DFT results

At the HSE06 + spin-orbit coupling level, holes in NaInW2O8 (P2/c) shows a (S²σ/τ)_max at T = 600 K of 15 ×10¹⁰ W/(m K² s) and a (S²σ/τ)_max at T = 900 K of 18 ×10¹⁰ W/(m K² s). At the r2SCAN + spin-orbit coupling level, holes in Sr2LaTaO6 (P21/c) (remark: The holes are so heavy that they may hop rather than move in bands, which the calculation assumes) shows a (S²σ/τ)_max at T = 300 K of 15 ×10¹⁰ W/(m K² s), a (S²σ/τ)_max at T = 600 K of 18 ×10¹⁰ W/(m K² s) and a (S²σ/τ)_max at T = 900 K of 19 ×10¹⁰ W/(m K² s). At the r2SCAN + spin-orbit coupling level, holes in Pt3In2 (P63/mmc) (remark: The undoped crystal's own electrons and holes change the coefficient by 10 μV/K or more up to 10²¹ per cm³ at 300 K, up to 10²¹ at 600 K and up to 10²¹ at 900 K, and the second set's often at heavier doping and lower temperature too. Those values, of which some even have their sign reversed, hang on the overlap, and on giving electrons and holes the same relaxation time) shows a (S²σ/τ)_max at T = 900 K of 1.1 ×10¹⁰ W/(m K² s). At the r2SCAN + spin-orbit coupling level, holes in Ba3P4 (Fdd2) (remark: The undoped crystal's own electrons and holes change the coefficient by 10 μV/K or more up to 10¹⁸ per cm³ at 600 K and up to 10¹⁹ at 900 K, and the second set's often at heavier doping and lower temperature too. Those values, of which some even have their sign reversed, hang on the gap, and on giving electrons and holes the same relaxation time. r2SCAN usually makes a gap too narrow. HSE06 gives these bands a gap of 1.09 eV) shows a (S²σ/τ)_max at T = 300 K of 7.3 ×10¹⁰ W/(m K² s). At the HSE06 + spin-orbit coupling level, p-type transport in antifluorite potassium hexachloroplatinate(IV) shows a (S²σ/τ)_max at T = 300 K of 16 ×10¹⁰ W/(m K² s), a (S²σ/τ)_max at T = 600 K of 23 ×10¹⁰ W/(m K² s) and a (S²σ/τ)_max at T = 900 K of 27 ×10¹⁰ W/(m K² s). According to HSE06 + spin-orbit coupling, holes in CaBi2O6 (P-31m) (remark: The holes are so heavy that they may hop rather than move in bands, which the calculation assumes) has a (S²σ/τ)_max at T = 300 K of 17 ×10¹⁰ W/(m K² s), a (S²σ/τ)_max at T = 600 K of 25 ×10¹⁰ W/(m K² s) and a (S²σ/τ)_max at T = 900 K of 28 ×10¹⁰ W/(m K² s). At the r2SCAN + spin-orbit coupling level, conduction electrons in Mo1 S2 Se6 W3 (No. 156) (remark: The undoped crystal's own electrons and holes change the coefficient by 10 μV/K or more up to 10¹⁸ per cm³ at 600 K and up to 10¹⁹ at 900 K, and the second set's often at heavier doping and lower temperature too. Those values hang on the gap, and on giving electrons and holes the same relaxation time. r2SCAN usually makes a gap too narrow. HSE06 gives these bands a gap of 0.78 eV) shows a (S²σ/τ)_max at T = 300 K of 4.3 ×10¹⁰ W/(m K² s), a (S²σ/τ)_max at T = 600 K of 12 ×10¹⁰ W/(m K² s) and a (S²σ/τ)_max at T = 900 K of 19 ×10¹⁰ W/(m K² s). According to HSE06 + spin-orbit coupling, conduction electrons in S1 Sb2 Se2 (No. 166) has a max. power factor/τ (Seebeck magnitude ≥ 100 μV/K, T = 900 K) of 17 ×10¹⁰ W/(m K² s). According to HSE06 + spin-orbit coupling, p-type transport in 10H-silicon carbide (No. 156) has a (S²σ/τ)_max at T = 300 K of 11 ×10¹⁰ W/(m K² s) and a (S²σ/τ)_max at T = 600 K of 29 ×10¹⁰ W/(m K² s). According to r2SCAN + spin-orbit coupling, holes in SrIn2N2 (P63/mmc) (remark: The undoped crystal's own electrons and holes change the coefficient by 10 μV/K or more up to 10¹⁹ per cm³ at 900 K, and the second set's often at heavier doping and lower temperature too. Those values hang on the gap, and on giving electrons and holes the same relaxation time. r2SCAN usually makes a gap too narrow. HSE06 gives these bands a gap of 1.12 eV) has a (S²σ/τ)_max at T = 900 K of 32 ×10¹⁰ W/(m K² s). According to HSE06 + spin-orbit coupling, p-type transport in Ag1 Cu2 S4 Sb1 (No. 121) has a max. power factor/τ (Seebeck magnitude ≥ 100 μV/K, T = 300 K) of 12 ×10¹⁰ W/(m K² s). According to r2SCAN + spin-orbit coupling, p-type transport in tetradymite-type Bi2TeSe2 (remark: The undoped crystal's own electrons and holes change the coefficient by 10 μV/K or more up to 10¹⁹ per cm³ at 300 K, up to 10²⁰ at 600 K and up to 10²⁰ at 900 K, and the second set's often at heavier doping and lower temperature too. Those values, of which some even have their sign reversed, hang on the gap, and on giving electrons and holes the same relaxation time. r2SCAN usually makes a gap too narrow. HSE06 gives these bands a gap of 0.19 eV) has a (S²σ/τ)_max at T = 600 K of 53 ×10¹⁰ W/(m K² s).